Relaxed structures from a DFT study of one He atom in amorphous GeSe2

They can include metastable forms, forms that only their symmetry keeps from distorting, and reference structures, such as a clean host or a free molecule. Many lattices were held, and may come from another functional. Learned potentials proposed many of the starting structures, and made any amorphous part.

A cell of the film with one added He (34 Ge, 1 He and 68 Se atoms), relaxed in r2SCAN+rVV10:
103
Lattice="14.4029 -0.4137 -0.1666 -0.4284 14.7986 0.2895 -0.1702 0.2859 14.8278" pbc="T T T"
Ge 5.51 6.887 0.254
Se 5.324 4.502 0.512
Se 8.895 5.435 0.488
Se 9.072 12.704 0.814
Se 9.645 1.908 1.004
Se 0.684 12.663 0.96
Se 5.677 11.392 1.122
Ge 6.898 13.396 1.358
Se 12.723 5.041 1.468
Ge 3.399 8.188 1.984
Se 13.546 8.895 2.158
Se 5.672 7.742 2.49
Se 0.705 1.433 2.595
Se 1.86 6.507 2.614
Ge 5.075 4.332 2.875
Ge 12.546 6.885 2.945
Se 2.572 10.103 3.049
Se 11.633 -0.242 3.111
Se 7.445 -0.103 3.056
Ge 4.457 11.526 3.145
Se 4.565 1.992 3.181
Se 3.41 13.627 3.249
He 10.289 10.78 3.264
Se 7.167 4.73 3.937
Se 10.436 7.219 4.032
Ge 2.322 2.051 4.142
Ge 3.289 5.465 4.143
Ge 13.839 -0.129 4.298
Se -0.23 12.711 4.36
Se 13.834 6.414 4.902
Se 5.987 11.027 4.893
Ge 10.421 0.029 5.076
Ge 1.894 13.317 5.106
Ge 6.703 13.258 5.222
Se 9.358 2.205 5.288
Se 11.411 3.463 5.252
Se 1.88 4.032 5.346
Ge 6.375 1.78 5.363
Se 4.353 6.849 5.734
Ge 11.936 7.448 5.889
Se 2.306 0.596 6.003
Ge 6.121 5.232 6.03
Se 12.123 9.815 6.021
Se 8.878 12.843 6.054
Se 1.615 9.99 6.744
Se 5.299 14.437 6.709
Se 12.168 0.348 6.826
Se 2.82 11.985 6.882
Se 5.372 3.231 7.05
Se 7.911 6.353 7.11
Ge 11.779 4.152 7.524
Ge 13.921 10.189 7.559
Se 13.978 3.402 7.994
Se 11.488 6.478 7.994
Se 1.665 6.787 8.205
Se 5.083 9.012 8.151
Se -0.163 12.915 8.264
Se 10.486 11.47 8.702
Ge 12.071 13.174 8.658
Ge 10.802 0.991 8.79
Se 8.638 0.083 8.937
Ge 6.734 7.414 8.867
Se 10.262 3.262 9.114
Se 6.683 11.499 9.057
Ge 3.624 7.577 9.354
Se 13.328 9.152 9.606
Ge 8.653 12.617 9.772
Se 2.391 0.28 10.028
Se 5.239 5.94 9.987
Ge 0.565 7.882 10.031
Se 8.566 8.296 10.099
Se 12.364 -0.126 10.211
Se 2.46 4.082 10.294
Ge 0.11 4.378 10.426
Se 5.991 0.051 10.887
Ge 7.337 10.166 10.939
Se 2.519 8.714 11.101
Se 13.681 5.955 11.188
Ge 1.873 2.104 11.481
Se 14.054 2.309 11.908
Se 8.668 11.82 12.013
Ge 3.393 14.556 12.141
Se 9.538 0.516 12.337
Se 5.622 9.405 12.383
Se -0.422 13.483 12.362
Se 7.185 3.417 12.51
Ge 7.222 1.03 12.655
Se 11.003 4.297 12.914
Se 3.324 12.288 12.867
Se 3.14 1.445 13.376
Se 7.001 7.701 13.455
Se 11.326 8.028 13.53
Se 0.438 9.826 13.534
Ge 1.081 12.142 13.62
Ge 8.986 3.7 14.041
Se 3.308 8.257 14.449
Ge 12.967 13.051 14.355
Se 11.38 11.306 14.456
Ge 10.173 0.282 14.605
Ge 11.022 5.96 14.61
Se 12.55 0.376 14.686
Se 6.118 0.668 14.712
Ge 12.844 9.455 14.691

A cell of the film with one added He (34 Ge, 1 He and 68 Se atoms), relaxed in r2SCAN+rVV10:
103
Lattice="14.4029 -0.4137 -0.1666 -0.4284 14.7986 0.2895 -0.1702 0.2859 14.8278" pbc="T T T"
Se 12.723 0.095 -0.137
Ge 5.506 6.883 0.249
Se 5.329 4.498 0.517
Se 8.902 5.441 0.492
Se 9.081 12.713 0.822
Se 9.645 1.913 1.008
Se 0.681 12.661 0.966
Se 5.688 11.391 1.127
Ge 6.903 13.4 1.361
Se 12.737 5.041 1.457
Ge 3.395 8.186 1.977
Se 13.557 8.893 2.149
Se 5.67 7.748 2.481
Se 0.705 1.432 2.601
Se 1.864 6.501 2.614
He 8.757 9.995 2.733
Ge 5.079 4.331 2.881
Ge 12.561 6.883 2.939
Se 2.568 10.105 3.035
Se 11.64 -0.261 3.113
Se 7.444 -0.105 3.063
Ge 4.456 11.524 3.144
Se 4.564 1.992 3.182
Se 3.412 13.627 3.252
Se 7.169 4.731 3.946
Se 10.447 7.207 4.019
Ge 2.323 2.051 4.146
Ge 3.293 5.464 4.148
Ge 13.841 -0.134 4.303
Se -0.223 12.707 4.362
Se 13.847 6.426 4.899
Se 5.967 11.023 4.905
Ge 10.423 0.012 5.075
Ge 1.9 13.317 5.111
Se 11.407 3.454 5.244
Ge 6.702 13.25 5.227
Se 9.358 2.192 5.278
Se 1.881 4.033 5.349
Ge 6.375 1.778 5.367
Se 4.357 6.849 5.737
Ge 11.94 7.451 5.878
Se 2.312 0.595 6.007
Ge 6.121 5.229 6.04
Se 12.108 9.821 6.006
Se 8.88 12.821 6.044
Se 1.601 9.991 6.728
Se 5.306 14.434 6.718
Se 12.165 0.343 6.829
Se 2.813 11.98 6.888
Se 5.368 3.227 7.054
Se 7.913 6.339 7.13
Ge 11.774 4.149 7.516
Ge 13.907 10.192 7.544
Se 13.973 3.399 7.989
Se 11.487 6.477 7.982
Se 1.667 6.784 8.202
Se 5.086 9.009 8.152
Se -0.167 12.913 8.266
Se 10.487 11.468 8.713
Ge 12.069 13.174 8.665
Ge 10.8 0.991 8.79
Se 8.637 0.08 8.93
Ge 6.733 7.411 8.878
Se 10.255 3.262 9.107
Se 6.681 11.499 9.058
Ge 3.622 7.578 9.354
Se 13.314 9.145 9.586
Ge 8.651 12.617 9.775
Se 2.39 0.276 10.031
Se 5.233 5.944 10
Ge 0.561 7.885 10.02
Se 8.564 8.298 10.108
Se 12.362 -0.123 10.215
Se 2.457 4.078 10.281
Ge 0.108 4.379 10.419
Se 5.991 0.06 10.889
Ge 7.331 10.169 10.944
Se 2.51 8.728 11.09
Se 13.682 5.957 11.182
Ge 1.872 2.107 11.478
Se 14.054 2.315 11.905
Se 8.657 11.826 12.019
Ge 3.395 14.562 12.145
Se 9.537 0.52 12.339
Se 5.615 9.406 12.385
Se -0.417 13.497 12.368
Se 7.184 3.423 12.518
Ge 7.222 1.036 12.66
Se 11.002 4.298 12.913
Se 3.328 12.296 12.878
Se 3.14 1.454 13.375
Se 6.998 7.702 13.453
Se 11.33 8.03 13.526
Se 0.439 9.835 13.525
Ge 1.083 12.149 13.623
Ge 8.988 3.706 14.047
Se 3.301 8.246 14.443
Ge 12.967 13.055 14.359
Se 11.38 11.308 14.45
Ge 10.176 0.291 14.607
Ge 11.028 5.963 14.608
Se 6.118 0.67 14.716
Ge 12.848 9.459 14.686

A cell of the film with one added He (34 Ge, 1 He and 68 Se atoms), relaxed in r2SCAN+rVV10:
103
Lattice="14.4029 -0.4137 -0.1666 -0.4284 14.7986 0.2895 -0.1702 0.2859 14.8278" pbc="T T T"
Se 12.73 0.097 -0.129
Ge 5.502 6.878 0.257
Se 5.327 4.493 0.526
Se 8.894 5.435 0.491
Se 9.088 12.696 0.847
Se 9.651 1.905 1.016
Se 0.687 12.652 0.964
Se 5.682 11.39 1.127
He 8.912 9.189 1.255
Ge 6.909 13.391 1.37
Se 12.72 5.064 1.472
Ge 3.397 8.185 1.99
Se 13.541 8.917 2.145
Se 5.672 7.74 2.49
Se 0.704 1.434 2.619
Se 1.858 6.508 2.634
Ge 5.076 4.329 2.89
Ge 12.539 6.913 2.944
Se 2.574 10.105 3.049
Se 11.643 -0.263 3.116
Se 7.445 -0.104 3.067
Se 4.565 1.99 3.2
Ge 4.463 11.524 3.151
Se 3.42 13.628 3.26
Se 7.17 4.728 3.947
Se 10.425 7.243 4.024
Ge 2.324 2.05 4.165
Ge 3.291 5.463 4.159
Ge 13.84 -0.144 4.313
Se -0.219 12.704 4.359
Se 13.827 6.447 4.902
Se 5.995 11.023 4.896
Ge 10.426 0.022 5.076
Ge 1.902 13.316 5.113
Se 11.398 3.473 5.242
Ge 6.711 13.253 5.232
Se 9.357 2.2 5.268
Ge 6.378 1.774 5.38
Se 1.882 4.034 5.366
Se 4.36 6.848 5.744
Ge 11.918 7.466 5.885
Se 2.313 0.589 6.021
Ge 6.129 5.231 6.042
Se 12.085 9.834 6.024
Se 8.886 12.838 6.066
Se 1.586 9.986 6.715
Se 5.305 14.427 6.724
Se 12.168 0.356 6.826
Se 2.817 11.964 6.878
Se 5.384 3.232 7.068
Se 7.919 6.36 7.115
Ge 11.758 4.16 7.519
Ge 13.901 10.195 7.545
Se 13.96 3.408 7.983
Se 11.474 6.487 7.989
Se 1.664 6.784 8.201
Se 5.085 9.016 8.154
Se -0.166 12.917 8.261
Se 10.492 11.477 8.727
Ge 12.072 13.185 8.662
Ge 10.8 0.997 8.791
Ge 6.735 7.416 8.871
Se 8.639 0.084 8.95
Se 10.245 3.266 9.109
Se 6.686 11.499 9.06
Ge 3.621 7.578 9.351
Se 13.317 9.15 9.592
Ge 8.652 12.619 9.787
Se 2.403 0.271 10.021
Se 5.236 5.94 9.984
Ge 0.56 7.886 10.021
Se 8.562 8.296 10.113
Se 12.373 -0.109 10.21
Se 2.453 4.072 10.257
Ge 0.106 4.38 10.412
Se 6.002 0.052 10.891
Ge 7.326 10.165 10.946
Se 2.511 8.722 11.092
Se 13.683 5.956 11.183
Ge 1.877 2.103 11.463
Se 14.059 2.311 11.897
Se 8.645 11.822 12.03
Ge 3.402 14.559 12.14
Se 9.549 0.497 12.355
Se 5.606 9.396 12.381
Se -0.401 13.511 12.366
Se 7.2 3.407 12.517
Ge 7.234 1.021 12.665
Se 11.01 4.298 12.925
Se 3.334 12.293 12.873
Se 3.146 1.457 13.364
Se 6.98 7.68 13.44
Se 11.315 8.039 13.526
Se 0.432 9.835 13.517
Ge 1.088 12.147 13.618
Ge 8.995 3.697 14.053
Se 11.384 11.324 14.422
Ge 12.979 13.063 14.355
Se 3.296 8.243 14.455
Ge 10.183 0.275 14.625
Ge 11.02 5.971 14.611
Se 6.125 0.658 14.718
Ge 12.839 9.469 14.678

A cell of the film with one added He (34 Ge, 1 He and 68 Se atoms), relaxed in r2SCAN+rVV10:
103
Lattice="14.4029 -0.4137 -0.1666 -0.4284 14.7986 0.2895 -0.1702 0.2859 14.8278" pbc="T T T"
Se 12.757 0.102 -0.111
Ge 5.531 6.893 0.282
Se 5.344 4.509 0.537
Se 8.926 5.445 0.498
Se 9.127 12.705 0.867
Se 9.678 1.919 1.036
Se 0.679 12.639 1.009
Se 5.76 11.371 1.167
Ge 6.949 13.394 1.394
Se 12.749 5.063 1.481
Ge 3.43 8.198 2.019
Se 13.554 8.922 2.154
Se 5.702 7.746 2.52
Se 0.704 1.476 2.613
Se 1.878 6.535 2.663
Ge 5.089 4.339 2.899
Ge 12.558 6.913 2.95
Se 11.638 -0.23 3.125
Se 7.465 -0.098 3.09
Se 2.605 10.123 3.062
Se 4.571 2.001 3.202
Ge 4.495 11.539 3.16
Se 3.439 13.641 3.221
Se 7.185 4.727 3.957
Se 10.438 7.235 4.024
Ge 2.329 2.067 4.163
Ge 3.309 5.472 4.177
Ge 13.842 -0.108 4.308
Se -0.246 12.742 4.314
Se 13.838 6.451 4.914
Se 6.006 11.037 4.924
Ge 1.89 13.324 5.048
Ge 10.43 0.038 5.094
Se 9.356 2.209 5.302
Se 11.396 3.484 5.264
Ge 6.73 13.262 5.256
Ge 6.384 1.78 5.385
Se 1.902 4.041 5.383
Se 4.384 6.853 5.762
Ge 11.924 7.464 5.892
Se 2.319 0.576 5.994
Se 12.079 9.832 6.04
Ge 6.151 5.233 6.054
Se 8.905 12.847 6.086
Se 1.566 9.973 6.642
Se 5.312 14.435 6.735
Se 12.18 0.361 6.837
Se 2.807 11.943 6.78
Se 5.399 3.236 7.079
Se 7.948 6.353 7.127
Ge 11.776 4.163 7.538
Ge 13.915 10.185 7.538
Se 13.978 3.401 7.983
Se 11.497 6.492 8.002
Se 1.705 6.779 8.206
Se 5.117 9.004 8.183
Se -0.158 12.914 8.227
Se 10.508 11.476 8.744
Ge 12.088 13.183 8.664
Ge 10.823 0.997 8.81
Ge 6.771 7.403 8.892
Se 8.66 0.088 8.971
Se 10.277 3.267 9.14
Se 6.711 11.493 9.079
Ge 3.659 7.555 9.372
Se 13.376 9.155 9.605
He 3.157 11.834 9.784
Ge 8.671 12.622 9.807
Se 5.276 5.92 9.999
Ge 0.597 7.865 10.03
Se 2.441 0.238 10.061
Se 8.594 8.291 10.134
Se 12.402 -0.118 10.218
Se 2.479 4.055 10.244
Ge 0.131 4.36 10.411
Ge 7.356 10.163 10.964
Se 2.546 8.66 11.136
Se 13.696 5.936 11.171
Se 5.608 14.829 11.215
Ge 1.92 2.096 11.473
Se 14.099 2.297 11.905
Se 8.668 11.825 12.049
Ge 3.444 14.551 12.19
Se 9.581 0.507 12.378
Se 5.635 9.398 12.398
Se -0.361 13.529 12.403
Se 7.217 3.404 12.538
Ge 7.265 1.018 12.69
Se 11.033 4.292 12.932
Se 3.38 12.311 12.997
Se 3.193 1.48 13.38
Se 7.018 7.699 13.475
Se 11.37 8.023 13.512
Se 0.464 9.847 13.535
Ge 1.114 12.157 13.667
Ge 9.017 3.701 14.065
Se 11.399 11.316 14.413
Ge 12.991 13.06 14.378
Se 3.331 8.267 14.485
Ge 10.212 0.288 14.649
Ge 11.053 5.968 14.615
Se 6.157 0.657 14.745
Ge 12.863 9.47 14.683

A cell of the film with one added He (34 Ge, 1 He and 68 Se atoms), relaxed in r2SCAN+rVV10:
103
Lattice="14.4029 -0.4137 -0.1666 -0.4284 14.7986 0.2895 -0.1702 0.2859 14.8278" pbc="T T T"
Ge 5.517 6.889 0.25
Se 5.317 4.503 0.502
Se 8.883 5.433 0.507
Se 9.056 12.708 0.824
Se 0.684 12.688 0.939
Se 9.616 1.906 0.988
Se 5.661 11.387 1.119
Ge 6.876 13.4 1.343
Se 12.703 5.021 1.466
Ge 3.396 8.188 1.967
Se 13.581 8.854 2.161
Se 5.666 7.74 2.488
Se 0.684 1.428 2.582
Se 1.852 6.511 2.598
Ge 5.056 4.327 2.862
Ge 12.538 6.866 2.943
Se 7.412 -0.09 3.034
Se 2.561 10.101 3.031
Se 11.634 -0.252 3.076
Ge 4.445 11.523 3.137
Se 4.539 1.989 3.16
Se 3.403 13.628 3.234
Se 7.148 4.716 3.926
Se 10.423 7.238 4.006
Ge 2.303 2.049 4.127
Ge 3.274 5.463 4.13
Ge 13.826 -0.149 4.275
Se -0.23 12.699 4.334
Se 13.801 6.372 4.91
Se 5.983 11.027 4.876
Ge 10.418 0.026 5.038
Ge 1.892 13.316 5.09
Se 9.337 2.195 5.249
Se 11.364 3.488 5.226
Ge 6.69 13.261 5.197
Se 1.851 4.034 5.321
Ge 6.349 1.772 5.351
Se 4.343 6.84 5.725
Ge 11.914 7.452 5.873
Se 2.291 0.594 5.988
Ge 6.1 5.212 6.019
Se 12.136 9.818 5.96
Se 8.871 12.84 6.007
Se 1.613 9.981 6.689
Se 5.287 14.424 6.698
Se 12.172 0.371 6.776
Se 2.832 11.967 6.846
Se 5.331 3.217 7.032
Se 7.909 6.294 7.102
Ge 11.726 4.165 7.506
Ge 13.928 10.193 7.509
Se 13.939 3.442 7.962
Se 11.433 6.492 7.977
Se 5.123 8.979 8.145
Se 1.685 6.777 8.194
Se -0.14 12.917 8.222
Se 10.524 11.471 8.569
Ge 12.091 13.188 8.589
Ge 10.787 0.982 8.745
Se 8.643 0.029 8.924
Ge 6.748 7.357 8.867
Se 10.226 3.246 9.096
Se 6.729 11.463 9.08
Ge 3.64 7.567 9.347
Se 13.327 9.144 9.548
Ge 8.723 12.569 9.732
Se 2.328 0.266 10.011
Se 5.232 5.916 10.001
Ge 0.58 7.894 10.003
Se 8.602 8.213 10.079
Se 12.354 -0.139 10.161
Se 2.422 4.068 10.262
Ge 0.076 4.395 10.399
Se 5.916 0.175 10.832
Ge 7.427 10.108 10.926
Se 2.531 8.743 11.068
Se 13.693 5.982 11.178
Ge 1.815 2.101 11.453
Se 13.995 2.319 11.865
Se 8.904 11.68 11.93
Ge 3.349 14.573 12.117
Se 9.498 0.492 12.316
Se -0.485 13.455 12.348
Se 5.689 9.407 12.373
Se 7.169 3.433 12.504
Ge 7.191 1.047 12.631
Se 3.289 12.298 12.833
Se 10.974 4.316 12.904
He 6.305 12.662 13.28
Se 3.056 1.435 13.363
Se 7.034 7.694 13.475
Se 11.314 8.037 13.547
Se 0.426 9.832 13.531
Ge 1.052 12.152 13.599
Ge 8.962 3.712 14.039
Se 3.326 8.269 14.431
Ge 12.945 13.053 14.36
Se 11.373 11.304 14.548
Ge 10.142 0.281 14.585
Ge 11.007 5.962 14.613
Se 12.52 0.385 14.653
Se 6.074 0.647 14.675
Ge 12.845 9.451 14.709

A cell of the film with one added He (34 Ge, 1 He and 68 Se atoms), relaxed in r2SCAN+rVV10:
103
Lattice="14.4688 0.1733 -0.3084 0.1747 14.6776 0.3222 -0.3135 0.3205 15.156" pbc="T T T"
Ge 10.18 3.694 0.055
Ge 1.49 3.247 0.339
Se 0.74 5.518 0.488
Se 4.134 7.559 0.553
Se 11.581 9.062 0.598
Ge 2.455 9.218 0.614
Se 6.342 12.487 0.561
Se 12.2 4.727 0.823
Ge 14.361 0.924 0.868
Ge 4.801 14.386 0.949
Ge 6.83 2.904 1.22
Se 8.207 9.954 1.557
Se 0.273 13.035 1.609
Se 10.312 13.1 1.567
Se 12.235 1.488 1.831
Se 6.068 5.085 1.922
Se 9.102 2.831 1.972
Se 5.663 1.152 2.257
Se 1.536 1.996 2.365
Ge 10.158 8.735 2.484
Se 1.389 9.514 2.715
Ge 5.631 11.973 2.745
Se 9.4 6.544 2.823
Ge 11.558 5.553 2.943
Se 3.716 13.306 2.883
Se 5.272 9.623 3.059
Ge 9.115 11.71 3.061
Se 13.302 7.133 3.207
Ge 11.603 14.232 3.218
Ge 3.211 9.647 4.214
Ge 6.135 4.616 4.256
Se 10.431 10.165 4.349
Se 7.344 12.586 4.331
Se 9.914 0.274 4.577
Se 13.155 13.056 4.567
Se 11.508 3.968 4.72
Se 7.318 2.625 4.802
Se 3.958 4.012 5.064
Se 2.608 11.578 5.455
Se 7.036 6.44 5.619
Ge 13.281 7.585 5.551
Se 3.437 7.764 5.613
Se 14.294 9.728 5.556
Ge 5.291 2.301 6.019
Se 4.677 14.757 6.215
Ge 11.69 13.865 6.283
Se 11.088 7.627 6.443
Ge 10.582 5.33 6.455
Ge 1.545 8.296 6.952
Se 8.284 5.23 7.144
Se 10.609 11.892 7.137
Se 0.34 6.271 7.306
Se 12.56 0.658 7.421
Ge 3.142 11.36 7.756
Ge 3.267 0.218 7.929
Se 5.523 11.552 7.891
Ge 10.452 1.856 8.011
Se 2.12 2.304 7.952
Se 5.99 2.78 8.222
Se 11.762 4.149 8.232
Se 1.759 13.222 8.32
Se 2.256 9.461 8.904
Se 3.772 5.838 8.971
Se 12.842 9.311 9.026
Ge 3.89 3.461 9.065
Ge 9.829 12.367 9.323
Se 8.14 14.034 9.623
Ge 6.038 12.861 9.811
Se 8.891 10.269 9.883
Se 9.827 6.987 10.212
Se 10.977 1.331 10.376
Se 4.532 14.591 10.354
Ge 11.116 5.026 10.491
Se 11.738 12.964 10.614
Ge 11.944 7.933 10.734
Ge 12.874 10.905 10.776
Se 7.768 3.596 10.885
He 0.63 0.558 11.044
Ge 3.758 5.547 11.349
Se 13.144 5.962 11.287
Se 3.711 3.175 11.413
Ge 10.001 3.084 11.542
Se 0.602 11.517 11.528
Se 5.807 11.68 11.857
Ge 8.013 10.894 12.003
Se 2.067 6.919 12.254
Se 11.889 9.544 12.468
Se 5.609 6.402 12.613
Ge 7.162 4.642 12.928
Se 7.991 8.924 13.323
Se 9.374 12.268 13.447
Se 10.463 2.274 13.713
Se 14.178 2.349 13.931
Ge 0.549 11.314 13.875
Se 3.175 0.678 13.998
Se 8.918 5.814 14.019
Se 6.453 2.716 14.07
Ge 2.489 6.264 14.541
Se 0.177 9.027 14.525
Se 13.326 12.967 14.463
Se 3.316 4.025 14.582
Ge 9.342 10.286 14.7
Se 2.727 11.608 14.728

A cell of the film with one added He (34 Ge, 1 He and 68 Se atoms), relaxed in r2SCAN+rVV10:
103
Lattice="14.4688 0.1733 -0.3084 0.1747 14.6776 0.3222 -0.3135 0.3205 15.156" pbc="T T T"
Ge 10.185 3.693 0.054
Ge 1.496 3.248 0.341
Se 0.744 5.518 0.488
Se 4.138 7.557 0.554
Se 11.585 9.053 0.587
Ge 2.459 9.216 0.613
Se 6.348 12.481 0.56
Se 12.204 4.727 0.822
Ge 14.369 0.923 0.868
Ge 4.807 14.38 0.947
Ge 6.836 2.899 1.22
Se 8.213 9.951 1.557
Se 0.288 13.036 1.614
Se 10.318 13.103 1.559
Se 12.243 1.488 1.829
Se 6.07 5.078 1.92
Se 9.108 2.829 1.971
Se 5.668 1.146 2.255
Se 1.543 1.995 2.365
Ge 10.167 8.733 2.478
Se 1.395 9.512 2.714
Ge 5.64 11.968 2.745
Se 9.402 6.545 2.823
Ge 11.559 5.552 2.942
Se 3.724 13.3 2.883
Se 5.279 9.619 3.066
Ge 9.126 11.709 3.054
Se 13.303 7.132 3.205
Ge 11.608 14.231 3.213
Ge 3.215 9.646 4.215
Ge 6.132 4.604 4.252
Se 10.46 10.172 4.332
Se 7.356 12.582 4.328
Se 9.913 0.274 4.567
Se 13.155 13.056 4.568
Se 11.508 3.967 4.719
Se 7.314 2.613 4.803
Se 3.954 4.002 5.059
Ge 13.279 7.585 5.548
Se 2.606 11.577 5.455
Se 7.032 6.426 5.612
Se 3.437 7.764 5.616
Se 14.293 9.728 5.553
Ge 5.286 2.294 6.02
Se 4.666 14.753 6.218
Ge 11.684 13.865 6.279
Se 11.085 7.627 6.438
Ge 10.582 5.33 6.452
He 7.853 9.474 6.615
Ge 1.542 8.296 6.951
Se 8.283 5.224 7.14
Se 10.598 11.895 7.133
Se 0.337 6.271 7.304
Se 12.551 0.662 7.415
Ge 3.129 11.361 7.758
Ge 3.259 0.215 7.933
Se 5.51 11.554 7.896
Ge 10.443 1.858 8.009
Se 2.115 2.303 7.963
Se 5.989 2.775 8.222
Se 11.76 4.148 8.229
Se 1.746 13.223 8.321
Se 2.247 9.46 8.904
Se 3.775 5.835 8.972
Se 12.848 9.319 9.022
Ge 3.892 3.458 9.069
Ge 9.824 12.368 9.322
Se 8.133 14.033 9.623
Ge 6.031 12.861 9.816
Se 8.889 10.27 9.887
Se 9.832 6.99 10.208
Se 10.977 1.332 10.373
Se 4.524 14.59 10.357
Ge 11.121 5.028 10.488
Se 11.734 12.967 10.609
Ge 11.95 7.936 10.727
Ge 12.876 10.911 10.773
Se 7.773 3.598 10.884
Se 13.15 5.965 11.279
Se 3.717 3.175 11.417
Ge 3.763 5.546 11.351
Ge 10.006 3.087 11.541
Se 0.601 11.529 11.531
Se 5.804 11.68 11.862
Ge 8.01 10.896 12.006
Se 2.072 6.919 12.254
Se 11.894 9.546 12.464
Se 5.613 6.401 12.615
Ge 7.168 4.643 12.927
Se 7.989 8.924 13.322
Se 9.374 12.268 13.449
Se 10.468 2.274 13.711
Se 14.184 2.35 13.93
Ge 0.552 11.313 13.877
Se 3.184 0.676 13.997
Se 8.923 5.814 14.02
Se 6.461 2.715 14.069
Ge 2.493 6.264 14.541
Se 0.182 9.025 14.521
Se 13.33 12.96 14.476
Se 3.321 4.025 14.584
Ge 9.345 10.283 14.697
Se 2.731 11.606 14.728

A cell of the film with one added He (34 Ge, 1 He and 68 Se atoms), relaxed in r2SCAN+rVV10:
103
Lattice="14.4688 0.1733 -0.3084 0.1747 14.6776 0.3222 -0.3135 0.3205 15.156" pbc="T T T"
Ge 10.181 3.693 0.053
Ge 1.497 3.246 0.346
Se 0.748 5.517 0.497
Se 4.14 7.557 0.556
Se 11.582 9.055 0.595
Ge 2.459 9.214 0.613
Se 6.346 12.486 0.56
Se 12.201 4.728 0.819
Ge 14.368 0.921 0.869
Ge 4.804 14.384 0.948
Ge 6.834 2.903 1.221
Se 8.21 9.951 1.554
Se 0.287 13.033 1.613
Se 10.317 13.096 1.563
Se 12.24 1.484 1.825
Se 6.075 5.083 1.926
Se 9.107 2.828 1.97
Se 5.665 1.151 2.256
Se 1.542 1.992 2.369
Ge 10.161 8.731 2.482
Se 1.393 9.512 2.713
Ge 5.635 11.972 2.744
Se 9.401 6.541 2.823
Ge 11.56 5.551 2.941
Se 3.719 13.303 2.881
Se 5.277 9.621 3.059
Ge 9.118 11.708 3.057
Se 13.301 7.134 3.204
Ge 11.607 14.229 3.213
Ge 3.215 9.642 4.212
Ge 6.135 4.61 4.259
Se 10.434 10.163 4.347
Se 7.349 12.586 4.328
Se 9.915 0.273 4.569
Se 13.157 13.055 4.566
Se 11.513 3.966 4.718
Se 7.313 2.616 4.808
Se 3.954 4.007 5.058
Ge 13.283 7.584 5.549
Se 2.613 11.572 5.455
Se 7.037 6.43 5.626
Se 3.44 7.757 5.607
Se 14.299 9.725 5.558
Ge 5.283 2.298 6.021
Se 4.667 14.754 6.211
Ge 11.69 13.867 6.278
Se 11.09 7.626 6.441
Ge 10.588 5.328 6.452
Ge 1.55 8.289 6.95
Se 8.292 5.218 7.143
Se 10.608 11.897 7.137
Se 0.34 6.267 7.304
Se 12.559 0.665 7.412
Ge 3.15 11.351 7.754
Se 5.53 11.552 7.885
Ge 10.451 1.859 8.006
Se 2.102 2.284 7.961
Se 5.975 2.782 8.225
Se 11.767 4.148 8.23
Ge 3.436 14.883 8.25
Se 1.759 13.205 8.321
He 6.496 7.988 8.917
Se 2.269 9.449 8.901
Se 3.732 5.818 8.969
Se 12.852 9.316 9.023
Ge 3.87 3.445 9.07
Ge 9.837 12.376 9.325
Se 8.141 14.037 9.626
Ge 6.042 12.858 9.808
Se 8.905 10.276 9.882
Se 9.835 6.99 10.206
Se 10.981 1.333 10.371
Se 4.53 14.582 10.35
Ge 11.121 5.028 10.489
Se 11.748 12.97 10.611
Ge 11.953 7.935 10.729
Ge 12.881 10.909 10.774
Se 7.774 3.595 10.881
Ge 3.752 5.537 11.349
Se 13.151 5.963 11.282
Se 3.709 3.165 11.42
Ge 10.007 3.085 11.539
Se 0.607 11.523 11.531
Se 5.81 11.672 11.85
Ge 8.018 10.893 12
Se 2.068 6.915 12.259
Se 11.896 9.545 12.465
Se 5.611 6.399 12.597
Ge 7.164 4.642 12.922
Se 7.993 8.922 13.316
Se 9.376 12.265 13.448
Se 10.467 2.274 13.711
Se 14.185 2.35 13.933
Ge 0.554 11.311 13.877
Se 3.18 0.676 13.997
Se 8.916 5.814 14.019
Se 6.459 2.716 14.069
Ge 2.494 6.262 14.546
Se 0.182 9.023 14.522
Se 13.331 12.96 14.473
Se 3.322 4.024 14.589
Ge 9.345 10.28 14.697
Se 2.733 11.603 14.728
